Crystal & Case & Theory & Remark & Shortest Si-Cu contact [Å] & Nearest-neighbour Si–Si spacing (minimum) [Å] & Bader charge on the silicon solute [e] & Increase in normal expansion over the pure, solute-free grain boundary [Å] \\
\hline
Si at the (114)[1$\bar{1}$0] Σ9 STGB of fcc Cu & replacing Cu, 3.69 solute atoms per nm² & r²SCAN & a lower structure may exist & 2.37 & 2.53 & 0.13 & 0.03 \\